Q: What does B2GP-PLYP-D3(BJ)//ωB97X-D3(BJ) give for the gas-phase dissociative electron attachment e⁻ + HfCp(OMe)2 → HfCp(OMe) + OCH3⁻ (remark: not checked against measurements)?
A: The Eth (thermochemical, 0 K) is 3.64 eV.